{"compound": "triclinic Cu(NO₃)₂ (copper(II) nitrate)", "space_group": "P-1, no. 2", "method": "DFT (PBEsol)", "mass per unit volume [g/cm3]": 2.66}
{"compound": "monoclinic NaNiSn", "space_group": "P2₁/c, no. 14", "method": "DFT (r2SCAN)", "calculated bandgap energy [eV]": 0.0}
{"compound": "tetragonal ZnNiGa₂S₄", "space_group": "I-4, no. 82", "method": "DFT (r2SCAN)", "calculated bandgap energy [eV]": 0.2}
{"compound": "RaHfF6", "space_group": "P3m1", "method": "PBE0", "calculated bandgap energy [eV]": 9.9}
{"compound": "hexagonal CsPdBr₃", "space_group": "P6₃/mmc, no. 194", "method": "r2SCAN+rVV10", "frozen-geometry energy gain of ferromagnetic over antiparallel order [meV per magnetic atom]": -65.0, "change in E_AFM − EFM per 1% volume expansion [meV per magnetic atom]": 4.43, "volume expansion with ferromagnetically aligned spins relative to antiferromagnetically aligned spins [%]": 2.09, "local moment size ratio mFM/m_AFM": 1.07, "fraction of the energy advantage of antiparallel over parallel spins lost on a 1% increase in volume [%]": 6.8, "stabilisation energy of antiparallel over parallel spin order on the same fixed structure [meV per magnetic atom]": 65}
{"compound": "Th2NiPt", "space_group": "Amm2", "method": "DFT (r2SCAN)", "mass per unit volume [g/cm3]": 12.74, "energy relative to the most stable decomposition products [meV per atom]": 24, "cohesive energy per atom [eV per atom]": 6.38, "total density of states (TDOS) at EF [per eV per atom]": 0.66}
{"compound": "KGeBr3", "space_group": "P213", "method": "r2SCAN+rVV10", "mass per unit volume [g/cm3]": 3.23, "energy relative to the most stable decomposition products [meV per atom]": 36, "cohesive energy per atom [eV per atom]": 3.01}
{"compound": "orthorhombic Li₅CuS₃", "space_group": "Imm2, no. 44", "method": "hybrid DFT (HSE06)", "calculated bandgap energy [eV]": 3.5}